Computed values

| crystal | symmetry | method | result |
|---|---|---|---|
| GaMg$_2$Si | Amm2 | PBEsol | frequency of the lowest Γ-point optical mode (negative values denote imaginary frequencies) 122.8 1/cm; λ$_{ep}$ 0.357; electronic mean free path at T = 300 K 14.38 nm |
| AlInGaBAs4 | Pm | PET-OMAD-S (machine-learned potential) | Hill-averaged shear modulus G$_H$ 39.05 GPa; modulus of elasticity (Hill average) 99.01 GPa; highest phonon frequency at q = 0 for the cell used in the calculation 555.9 1/cm; excess enthalpy over a mechanical mixture of Pmm2 In$_2$GaBAs$_4$ and Pmm2 Al$_2$GaBAs$_4$ 3.129 meV/atom; Hill-averaged Poisson ratio 0.268; empirical Vickers hardness estimate 5.896 GPa |
| Sn$_2$SSe$_2$Te | P3m1 | rev-vdW-DF2 | electronic density of states near the Fermi level (within about 0.2 eV) 0.265 states/eV per atom; Hill-averaged shear modulus G$_H$ 13.47 GPa; modulus of elasticity (Hill average) 35.41 GPa; elastic constant C$_{11}$ 75.79 GPa; elastic constant C$_{12}$ 29.62 GPa; elastic constant C$_{13}$ 22.75 GPa |
| rhombohedral WS$_2$ | - | vdW-DF-cx | frequency of the lowest Γ-point optical mode (negative values denote imaginary frequencies) 295.1 1/cm |